First-principles data

compound & space group & method & remark & result & lab value \\
\hline
C$_{8}$H$_{7}$EuO$_{9}$S & P$\bar{1}$ & r²SCAN+rVV10 & - & Bader volume averaged over Eu sites 14.4 Å3; Bader volume averaged over H sites 4.0 Å3; Bader volume averaged over C sites 9.3 Å3; Bader volume averaged over O sites 15.9 Å3; Bader volume averaged over S sites 5.0 Å3 & - \\
MnPtGeO$_{6}$ & P$\bar{3}$1c & r²SCAN+U & - & calculated band-gap energy 0.06 eV & - \\
SrCo$_{2}$Ge$_{2}$ & I4/mmm & DFT-r2SCAN & - & shear modulus G 52.6 GPa; Young's modulus (Y) 126 GPa; ν 0.20; ρ$_{calc}$ 6.50 g/cc; bulk modulus −V(∂P/∂V) 69.4 GPa; A$_{U}$ 0.65 & - \\
Hf$_{6}$MnPt$_{2}$ & Amm2 & DFT-r2SCAN & - & Mn atomic magnetic moment μ(Mn) 0.82 μB & - \\
AgAsS$_{2}$ & C2/c & DFT-r2SCAN & - & calculated E$_{g}$ (direct) 1.91 eV & AgAsS2 (phase not stated): smallest direct gap = 2.14 eV (293 K, photoconductivity spectral maximum) \\
CuZnSnO$_{4}$ & Imma & r²SCAN+U & - & atomic volume 11.5 A^3/atom & - \\
K3Pb(HF2)F6 & C2/c & DFT-r2SCAN & - & hull distance 0.0 meV per atom; E$_{coh}$ per atom 3.70 eV atom⁻¹; ρ$_{calc}$ 3.66 g/cc; formation energy per atom including spin-orbit coupling -2.549 eV atom⁻¹ & - \\
Ta2NiAl3 & R-3m & DFT-r2SCAN & - & NN Ni–Al separation 2.45 Å; shortest Ta–Ta distance 2.88 Å & - \\
BiCdSe$_{2}$I & C2/m & r²SCAN+rVV10 & - & bulk modulus B$_{0}$ 37 GPa & - \\
C$_{16}$H$_{10}$Br$_{2}$F$_{4}$N$_{6}$O$_{2}$ & P$\bar{1}$ & r²SCAN+rVV10 & - & second-order elastic constant C$_{45}$ -2.9 GPa; second-order elastic constant C$_{46}$ -2.4 GPa; second-order elastic constant C$_{56}$ 1.6 GPa & - \\
KAg$_{5}$S$_{3}$ & P$\bar{6}$2c & DFT-r2SCAN & - & NN Ag–S separation 2.40 Å; NN K–S separation 3.20 Å & - \\
Cr$_{3}$Sb(PO$_{4}$)$_{4}$ & Pm & DFT-HSE06 & - & calculated band-gap energy 2.59 eV & - \\
PdAlIrO$_{6}$ & P$\bar{3}$1c & DFT-r2SCAN & - & worst-axis ρ$_{0λ}$ 53.1 ×10⁻¹⁶ Ω m²; charge-current spin polarization P$_{j}$ -98 % & - \\
CeNi$_{2}$Al$_{5}$ & Immm & DFT-r2SCAN & - & absorption cross section per particle volume (C$_{abs}$/V) for a small sphere immersed in water, 400 to 700 nm 13 μm²/μm³; absorption cross section per particle volume (C$_{abs}$/V) for a small sphere immersed in water, 700 to 1350 nm 5.5 μm²/μm³ & - \\
MnScBr$_{6}$ & C2/m & r²SCAN+U+rVV10 & - & NN Mn–Br separation 2.50 Å; NN Sc–Br separation 2.58 Å & - \\
SrMn4O8 & C2/m & r²SCAN+U & - & DOS effective mass m$_{d}$* of the conduction band 1.6 mₑ; effective conduction band density of states (300 K) 5.3e+19 cm^-3; E(next same-spin CB) − E(lowest CB) 0.12 eV; exchange splitting between the conduction band minima of the two spin channels 0.63 eV; valence-band hole effective mass 1.8 mₑ; m$_{dh}$* 1.5 mₑ & - \\
AcFeN$_{2}$ & P3$_{1}$21 & DFT-r2SCAN & - & Fe spin moment magnitude (with SOC) 2.99 μB & - \\
SrPtAl2Ge & I4mm & DFT-r2SCAN & - & unscreened plasma frequency 4.60 eV; √⟨v_F²⟩ 7.52 ×10⁵ m/s; ρ·λ 18.1 ×10⁻¹⁶ Ω m²; min. plasma freq. 3.72 eV; max. plasma freq. 4.99 eV; figure of merit ρλ along the optimal transport axis 15.8 ×10⁻¹⁶ Ω m² & - \\
Y$_{6}$Pd$_{2}$Au & Immm & DFT-r2SCAN & - & DOS at E$_{F}$ with SOC 0.91 per eV per atom & - \\
pyrite-type NiAs$_{2}$ & - & DFT-r2SCAN & - & electric field gradient V$_{zz}$ at Ni -2.67 ×10²¹ V/m²; η$_{Q}$(Ni) 0.00; Ni quadrupolar coupling constant C$_{Q}$ (absolute value) 10.4 MHz; highest-frequency Ni NQR line 5.22 MHz; electric field gradient V$_{zz}$ at As 6.45 ×10²¹ V/m²; η$_{Q}$(As) 0.00 & - \\
NaMgTeI & P3m1 & r²SCAN+rVV10 & - & electron mass m* in the basal (ab) plane 0.21 mₑ; electron m* (∥ c) 0.28 mₑ & - \\
FePd$_{4}$Zn$_{3}$ & P4/mmm & DFT-r2SCAN & - & largest magnetic moment from the spin density integrated over an atomic sphere 3.36 μB & - \\
C$_{18}$H$_{28}$CoN$_{14}$O$_{2}$S$_{2}$ & P$\bar{1}$ & r²SCAN+rVV10 & - & Co atomic magnetic moment μ(Co) 2.55 μB & - \\
La$_{4}$NSe$_{2}$S & P2/m & r²SCAN+rVV10 & metallic, and in good metals electrons carry most of the heat & K/G 1.85; longitudinal wave speed c$_{L}$ 4.85 km s⁻¹; shear wave velocity 2.72 km s⁻¹; average elastic wave velocity v$_{m}$ 3.03 km s⁻¹; Debye characteristic temperature 309 K; minimum phonon thermal conductivity 0.67 W/mK & - \\